First-principles data

| Formula | Symmetry | Case | Functional | Remark | Electron work function [eV] |
|---|---|---|---|---|---|
| Al4Fe3 | I4/mmm, tetragonal | (100) slab, 4.5 Å slab | DFT (PBEsol) | - | 4.3 |
| PdSc2Si2 | - | (100)-cut slab, approximately 13 Å thick, indexed in the ordered unit cell, with Zr on the outermost Sc sites | rev-vdW-DF2 | - | 3.9 |
| Al4CoIr2 | R-3m, rhombohedral | (0001) slab, 6.6 Å slab | HSE06 hybrid DFT | - | 4.4 |
| CuMoTiHf | P4mm, tetragonal | (110) slab, 6.9 Å slab | HSE06 hybrid DFT | - | 4.3 |
| ZrRhPdAl | I-4m2 | (100) surface, 8.3 Å film | optB86b-vdW | - | 4.1 |
| Ga4Co2RuY | R-3m, rhombohedral | (10-10) slab, 3.5 Å slab | DFT-LDA | - | 4.1 |
| Ta2Se3 | P21/m, monoclinic | (010) slab, 8.4 Å slab | r2SCAN meta-GGA | - | 4.5 |
| Mg4GaSn5 | P4/mmm | (110) surface, 7.1 Å film | r2SCAN meta-GGA | - | 4.0 |
| WTaN | P31m, trigonal | (10-10) slab, 9.0 Å slab | HSE06 hybrid DFT | - | 4.3 |
| TaTiB3 | Cmcm, orthorhombic | (001) slab, 7.7 Å slab | r2SCAN meta-GGA | - | 4.3 |
| MoTaSi | P-62m, hexagonal | (10-10) slab, 6.0 Å slab | DFT (PBEsol) | - | 4.6 |
| PtVSe4 | - | P at the Se position (site 3 of 4) in a sheet, x_P = 6.25% | DFT (PBEsol) | doubtful | 4.7 |
| Au7Zn2Ga2 | Imm2 | (010) surface, 6.2 Å film | HISS | doubtful: the k-mesh, or the interpolation on it, may be too coarse | 4.6 |
| Al2AgCo | Fm-3m, cubic | (110) slab, 8.5 Å slab | r2SCAN meta-GGA | - | 4.7 |
| Sn6SSe5 | C2/m | (010) surface, 18.9 Å film | r2SCAN meta-GGA | - | 4.2 |
| Au2Ba3Ge4 | - | (001)-cut slab, approximately 9 Å thick, indexed in the ordered unit cell, with La on the outermost Ba sites | r2SCAN meta-GGA | - | 3.9 |